Simulation summary

1. ordered Hg₀.₆Zn₀.₄Se in Cm, uniaxially strained by +3% along [100], zero transverse strain: HSE06 calculated band-gap energy 0.50 eV
2. dry ice (carbon dioxide): v2-sregTM average electron effective mass 0.72 m0